CsVS$_2$ (space group C2/c, no. 15) / SevenNet-l3i5 (machine-learned potential) (remark: without LO-TO splitting) / highest optical phonon frequency at Γ: 453 1/cm
defect chalcopyrite CdAl2Te4 (space group I-4) / GGA-PBEsol (remark: without LO-TO splitting) / highest optical phonon frequency at Γ: 326 1/cm